Formula & Case & Method & Remark & Shortest Hf–O bond length [angstrom] & Maximum bond distance r_max(Hf–O) [angstrom] \\
\hline
bare monoclinic HfO2(001) & surface Hf atom (bonded to 6 O; 0.8 Å below the adsorbate-free surface's top heavy atom) beside intact adsorbed SiMe2(NMe2)2, coverage 0.95 per nm² & r²SCAN+rVV10 & the surface is metastable, as it has a lower form; a bond of the surface opens & 2.03 & 2.28 \\